{"compound": "amorphous InZnO_x (In/Zn = 1/3)", "system": "Zn atom (neighbours O at 1.95, 2.02 and 2.15 Å; H at 1.63 Å; nearest metal Zn at 3.09 Å; 1.63 Å from the defect) at two interstitial H from a split H2 (charge 0; as one H on metal and a hydroxyl; the metals nearest to either H are Zn at 1.6 Å, Zn at 1.7 Å, Zn at 2.5 Å, Zn at 2.5 Å and In at 2.7 Å)", "method": "HSE06 ΔSCF on r2SCAN geometries", "remark": "not checked against measurements; a learned potential made the glass; includes a lasting rearrangement of the glass", "Zn 2p core-level binding energy shift relative to the Zn average in the defect-free film [eV]": 0.26}
{"compound": "amorphous In-Ga-Zn oxide (In:Ga:Zn = 2:1:3)", "system": "Zn atom (neighbours O at 1.96, 2.11, 2.15, 2.18 and 2.18 Å; nearest metal Ga at 2.84 Å; 2.64 Å from the defect) at interstitial H (charge +1; as a hydroxyl; nearest metals Zn at 2.4 Å, Ga at 2.4 Å, In at 2.4 Å, Zn at 2.6 Å and In at 2.7 Å)", "method": "HSE06 ΔSCF on r2SCAN geometries", "remark": "not checked against measurements; a learned potential made the glass; includes a lasting rearrangement of the glass; without the cell's charged background, about 0.2 eV higher per unit of positive charge", "Zn 2p core-level binding energy shift relative to the Zn average in the defect-free film [eV]": 0.43}